Calculated properties

Task: estimate the HSE12s result for an ultrathin sheet of PdGeSe4 in P2/m (1-layer-thick film).
Answer: ionization potential (IP) 6.2 eV

Q: What does r²SCAN give for HgZnSSe in P2221?
A: The cell volume per atom is 24 Å³ per atom.

Q: What does optPBE-vdW give for the point defect Pt_Ir in Ti4IrAu in P4/mmm (sublattice concentration 1/4)?
A: The energy of substitution is 0.2 eV.

Q: What does r²SCAN give for a (110)-oriented film of Sc3GaO (roughly 13 angstroms thick, using the ordered phase's crystallographic axes)?
A: The work function Φ is 3.1 eV.

Q: What does HSE give for a (10-10)-oriented surface of Rb2LiTiCl6 in P-3m1 (12.1 Å slab)?
A: The E_surf is 0.1 J/m².

Q: What does SG4 give for a neutral C interstitial in In4Bi3 in R-3 (28-atom cell, In-rich) (remark: doubtful: it includes the strain energy of another functional's geometry)?
A: The ΔE_f is 2.9 eV.

Q: What does r²SCAN give for a (11-20)-oriented surface of HfNiP in P63/mmc (5.5 Å slab)?
A: The E_surf is 2.2 J/m².

Q: What does r²SCAN+D3(BJ) give for a neutral In vacancy in InAl5PAs5 in P3m1 (48-atom cell, from the pure elements) (remark: doubtful)?
A: The ΔE_f is 3.1 eV.

Q: What does r²SCAN+SOC give for C substituting for B in Mg2B in P-3m1 (1 in 18) (remark: doubtful: it includes the strain energy of another functional's geometry)?
A: The energy of substitution is 0.7 eV.

Task: estimate the LDA result for a (110)-oriented surface of MgCdSSe in Pmn21 (10.8 Å slab) (remark: doubtful: it includes the strain energy of another functional's geometry).
Answer: E_surf 0.5 J/m²

Q: What does r²SCAN give for the point defect Cu_Ge in thortveitite-type Sc2Ge2O7 (sublattice concentration 1/8)?
A: The total spin moment m_s of the cell is 1 Bohr magnetons and the maximum spin magnetic moment on a single atom is 0.395 Bohr magnetons.

Task: estimate the GGA-PBEsol result for the point defect Ni_Pt (site 3 of 3) in Sr2CaPt4Ga3 in C222 (sublattice concentration 1/12).
Answer: energy of substitution 1.6 eV

Task: estimate the WC result for the point defect I_Te (site 2 of 3) in Cd3SeTe2 in P-4m2 (sublattice concentration 1/8) (remark: doubtful: it includes the strain energy of another functional's geometry).
Answer: energy of substitution 0.5 eV

Task: estimate the HISS result for a (010)-oriented surface of MgZn4Se4Te in Cm (4.1 Å slab).
Answer: ionization potential (IP) 6.7 eV

Q: What does PBEsol+DMFT give for the point defect V_O (q = 0) (site 3 of 3) in β-Ni2P2O7 (supercell size: 33 atoms) (remark: not the ground state)?
A: The long-time d-shell moment in the paramagnet (maximum over sites) is 1.911 Bohr magnetons and the largest instantaneous d-shell magnetic moment is 1.935 Bohr magnetons.

Q: What does PET-MAD-S 1.6+D3(BJ) (machine-learned potential) give for a (11-20)-oriented surface of Li2BaCaP2 in P-3m1 (8.8 Å slab)?
A: The E_surf is 0.9 J/m².